Calculated properties

[r2SCAN+rVV10] interface between RuAl(110) and ZrO2(001) (baddeleyite structure): separation between the metal and substrate slabs = 1.53 angstrom
[r2SCAN+rVV10] interface between CoAl(110) and BaO-terminated BaZrO3(001) (cubic perovskite type): separation between the metal and substrate slabs = 2.71 angstrom
[r2SCAN+rVV10] Os(0001) on ZnO(10−10) (wurtzite structure): separation between the metal and substrate slabs = 2.20 angstrom
[r2SCAN+rVV10] interface between Ir(111) and CaMoO4(001) (scheelite type): separation between the metal and substrate slabs = 2.12 angstrom
[r2SCAN+rVV10] interface between Al3Sc(111) and Al2O3(0001) (corundum structure): separation between the metal and substrate slabs = 2.21 angstrom
[r2SCAN+rVV10] interface between Pt3Sn(111) and Sr-terminated SrSnO3(010) (orthorhombic perovskite type): separation between the metal and substrate slabs = 2.66 angstrom
[r2SCAN+rVV10] interface between Zr(0001) and Sr-terminated SrHfO3(010) (orthorhombic perovskite type): separation between the metal and substrate slabs = 2.54 angstrom
[r2SCAN+rVV10] Ru(0001) on ZrO2(001) (baddeleyite structure): separation between the metal and substrate slabs = 1.67 angstrom
[r2SCAN+rVV10] interface between W(110) and SrF2(111) (fluorite type): separation between the metal and substrate slabs = 2.19 angstrom
[r2SCAN+rVV10] interface between Bi(0001) and ZnF2(110) (rutile type): separation between the metal and substrate slabs = 2.32 angstrom
[r2SCAN+rVV10] interface between Ag(111) and HfGeO4(001) (scheelite type): separation between the metal and substrate slabs = 2.51 angstrom
[r2SCAN+rVV10] interface between Ir(111) and BeO(10−10) (wurtzite type): separation between the metal and substrate slabs = 2.43 angstrom